DFT results

Formula	Symmetry	Case	experiment	Theory	Electron affinity [eV]
ordered Sn₀.₅Si₀.₅O₂(010) surface	Cmmm	9.8 Å thick layer	-	DFT (LDA)	6.42
WMoTe4	-	sheet, under +0.8% of biaxial strain in its plane	-	hybrid DFT (HSE06)	3.68
beta-BeO(001) surface	-	4.0 Å thick layer	BeO (P63mc): electron affinity 1.5 eV	PBE+D3	1.90
galena (PbS)	Fm3̄m	(001) slab, 8.9 Å thick layer	PbS (Fm-3m): electron affinity 4.6 eV (300 K)	LAK	3.16